Calculated properties

## antipolar orthorhombic (Pbca) HfO2 with N on 6.25% of the anion sites and compensating vacancies on 3.12% of the O sites, stress-free, Hf32O58N4 cell
DFT-PBEsol results
remark: not checked against measurements
shortest edge of the pseudocubic cell: 5.007 Å
middle edge of the pseudocubic cell: 5.070 Å
longest edge of the pseudocubic cell: 5.194 Å

## amorphous In-Zn-O with In:Zn = 1:1, O atom (of those within 4 Å) whose 1s level changes most at an O vacancy holding one H (charge +1)
HSE06 ΔSCF on r2SCAN geometries results
remark: not checked against measurements; a learned potential made the glass; some sites include a lasting rearrangement of the glass
scatter (1σ) of the core-level O 1s binding-energy shift (over 12 sites): 0.27 eV

## polar tetragonal (P4mm) BaTiO$_{3}$(001) slab between the (001) faces of two short-circuited silver electrodes, 16 cation planes thick, ending in TiO2 below and BaO above, fcc Ag strained to fit the film, abrupt single-domain model, polarized toward the top interface
TASK on r2SCAN+rVV10 geometries results
remark: the same calculation in HSE06 missed its lab check; carriers spilled into the film in r2SCAN+rVV10, so barriers and fields reflect a pinned band edge, not the interface
electron barrier (interface that the polarization points away from): -0.06 eV
electron barrier (interface that the polarization points toward): -0.08 eV
hole barrier (interface that the polarization points away from): 2.68 eV
hole barrier (interface that the polarization points toward): 2.70 eV

## beta-Si$_{3}$N$_{4}$, B-C pair ($\mathrm{B_{Si}}$–$\mathrm{C_{N}}$), charge +1, C1 symmetry, local vibrational mode: the 3rd highest of 3, in a phonon gap
PBEsol at r2SCAN's lattice results
remark: its lab check passed, but had no case like this
harmonic wavenumber: 844 cm-1

## an O vacancy with added 2 H near the interface of amorphous SiO2 on amorphous InGaZnO4, 6.4 Å into the amorphous InGaZnO4 from interface 1
DFT-r2SCAN results
remark: one site in one model; the passivant doesn't stay bonded at the defect; its depth differs with its charge; this method missed its lab check
O-H bond length (charge state +4): 0.986 Å
harmonic O-H stretch wavenumber (charge state +4): 3261 cm-1
anharmonic O-H stretch wavenumber (charge state +4): 2914 cm-1
harmonic O-D stretch wavenumber (charge state +4): 2374 cm-1
anharmonic O-D stretch wavenumber (charge state +4): 2194 cm-1

## metal-insulator-metal stack (amorphous ZrO$_{2}$, TiN(001) electrodes), mean line of the regular Zr atoms 3 to 5.5 Å from the metal in the amorphous ZrO2 in a stack
PBEsol on r2SCAN geometries results
remark: one small model of the interface; the stack has a lower, rebuilt form
standard deviation over atoms of the initial-state Zr 3d shift: 0.23 eV

## gaseous Al(dmae), name: (2-dimethylaminoethoxo)aluminium
ωB97M-V//ωB97X-D3(BJ) results
remark: not checked against measurements
vertical ionization energy: 7.25 eV
adiabatic ionization energy: 6.87 eV

## bare C54-phase TiSi$_{2}$(001), surface Si atom (bonded to 4 Ti and 3 Si, and to Ga of the adsorbate; level with the adsorbate-free surface's top heavy atom) beside reacted GaMe3 (split into C2H6Ga (on Si and Ti) and CH3 (on Si and Ti)), θ = 0.64 nm⁻²
r2SCAN ΔSCF on r2SCAN+rVV10 geometries results
remark: its lab check passed, but had no case like this; the thin slab distorts; the surface is metastable, as it has a lower form; other products may be lower
core-level Si 2p3/2 binding energy (from the Fermi level, calibrated to one measured line): 98.99 eV
core-level Si 2p3/2 binding-energy shift (relative to the substrate's own line): 0.01 eV
initial-state part of the Si 2p3/2 shift (relative to the substrate's own line): 0.09 eV
final-state (screening) part of the Si 2p3/2 shift (relative to the substrate's own line): -0.08 eV

## B1-phase Al$_{0.67}$Sc$_{0.33}$N with La occupying 8.33% of cation sites, cell and ions relaxed to zero stress, single Al$_{28}$Sc$_{16}$La$_{4}$N$_{48}$ SQS cell
r2SCAN+rVV10 results
remark: this method missed its lab check
energy relative to the wurtzite phase: 220.8 meV per formula unit

## gaseous W(OMe)4, name: tetramethoxotungsten
ωB97M-V//ωB97X-D3(BJ) results
remark: not checked against measurements; spin-contaminated
anion vertical detachment energy: 1.18 eV

## Si$_{4}$O$_{5}$N$_{2}$/Si(001) interface, Si dangling bond (backed by three Si, a model of the Pb1 centre) near the interface, 1.0 Å into the Si from interface 2, total charge +1, reaction: Si-H + H in a bond of the channel → bare Si + H2
DFT-r2SCAN results
remark: one path at one site in one model; the H2 is bound to the site; the reactants have a lower arrangement; the same calculation in HSE06 missed its lab check
forward barrier: 0.55 eV
reaction energy (final less initial state): 0.12 eV

## Si$_{2}$H$_{6}$ on acac-precovered Rh(111) (1.9 acac/nm²), 1.57 nm² cell, acac: acetylacetonate
rev-vdW-DF2 results
remark: this method missed its lab check on clean surfaces; an adsorbed state may be short-lived; only a state on top of the layer, and a chemisorbed one may have been missed; it may split as it lands
adsorption energy (negative if bound): -0.27 eV